Simulation summary

| crystal | space group | functional | magnetization M [Bohr magnetons per atom] |
|---|---|---|---|
| MnAlPb | I4mm | DFT (PBEsol) | 1.02 |
| FrRuF6 | R-3m | r2SCAN meta-GGA | 0.38 |